We ran r²SCAN+D3(BJ) on rhombohedral W2S3Se (space group R3m) (-1.2% equibiaxial strain in (0001)) and found that its lattice strain Δd/d_0 of the (0001) planes is 0.623 %.

When BaMnOsO6 (space group P312) (-4.5% biaxial strain in the (0001) plane) is calculated with r2SCAN meta-GGA, the lattice strain Δd/d_0 of the (0001) planes is 4.643 %.

When trigonal Ru2IrO6 (space group P-3m1) (-1.6% equibiaxial strain in (0001)) is calculated with r2SCAN meta-GGA, the lattice strain Δd/d_0 of the (0001) planes is 2.201 %.

We ran HSE06 hybrid DFT on Sc2In3AlN6 (space group P3m1) (+2.4% biaxial strain in the (0001) plane) and found that its lattice strain Δd/d_0 of the (0001) planes is -1.081 %.